CoPtNi₆ (space group P4/mmm), neutral Pt_Ni (next to 4 Co and 8 Ni), 32-atom cell, μi = μi(pure element) by SOGGA (remark: doubtful: it includes the strain energy of another functional's geometry) -> ΔEf -0.27 eV
FeZrBr₆ (space group C2/m), Te_Br (site 2 of 2), 1-in-24 replacement by rVV10 -> unit-cell edge length a 6.605 Å, b-axis length 11.49 Å, c 6.235 Å, average of the 2 shortest interatomic distances from the doping site 2.704 Å, relative change in volume per atom 0.480 %
Ta₄WC₅ (space group I4/mmm), (001) surface plane, 11.0 Å slab by r2SCAN meta-GGA -> E_surf 1.69 J/m2
Sr2MgIr4Sb3 (space group C222) by r2SCAN meta-GGA -> unit-cell edge length a 6.194 Å, b-axis length 6.201 Å, c 11.16 Å
HfTiZnGa (space group I-4m2), (100) surface plane, 4.1 Å slab by r2SCAN meta-GGA -> work function Φ 3.87 eV
LaYAgZn (space group P4mm) by WC (remark: doubtful: it includes the strain energy of another functional's geometry) -> E_f -0.27 eV atom⁻¹
ordered InP₀.₇₅Sb₀.₂₅ (space group P1), neutral V_In (site 2 of 4), 32-atom host supercell by r2SCAN meta-GGA -> mean outward NN displacement Δr around the defect -0.669 Å, maximum change in position of a host atom 2.399 Å
Ta₃WCo₆ (space group P1) by PET-OMat-S (machine-learned potential) -> polycrystalline transverse sound velocity 2.233 km s⁻¹, Debye characteristic temperature from elastic data 316.7 K
BaH₄O₂Br₂ (space group C2/c), (001) surface plane, 7.6 Å slab by HSE06 hybrid DFT -> CBM depth below vacuum 1.63 eV
ScAgAs₂, (101) surface slab, thickness ≈ 11 Å, indices referred to the ordered cell, Li substituted for the outermost Ag by vdW-DF-C09 -> work function Φ 2.92 eV
Zr₂Si (dizirconium silicide) (space group I4/mcm), Ir_Zr, 1-in-16 replacement by HSE06 hybrid DFT -> electronic DOS in a window of about ±0.4 eV centered on the Fermi energy 0.436 states/eV per atom
ordered Mg₀.₅Zn₀.₅Na₂SiSe₄ (space group Amm2) by SevenNet-l3i5+D3(BJ) (machine-learned potential) -> average volume per atom 26.3 Å^3/atom